DFT results

crystal, symmetry, system, theory, result
tetragonal Cu2GaAlTe4, I-4, "uniaxial ε_[100] = +2.4%, ε⊥ = 0", PBE, mean NN distance 2.640 Å; min. Cu–1NN distance 2.621 Å; longest Cu–neighbour distance in the first coordination sphere 2.623 Å
tetragonal Li4Zr2SiGeO10, P-4m2, in the Li4Ti2SiGeO10 lattice, PBEsol, mean NN distance 1.799 Å; mean distance between the Zr site and its first-shell neighbors 1.897 Å
tetragonal MnCoPt, I4mm, "ε_biax = +1.5% in the (100) plane, all other strains zero", PBEsol, mean NN distance 2.499 Å; min. Pt–1NN distance 2.618 Å; longest Pt–neighbour distance in the first coordination sphere 2.966 Å
Pd2Ni2GeSi, P-6, +5.4% shear strain between [0001] and [1-100], PBE, mean NN distance 2.387 Å; min. Ge–1NN distance 2.386 Å; longest Ge–neighbour distance in the first coordination sphere 2.755 Å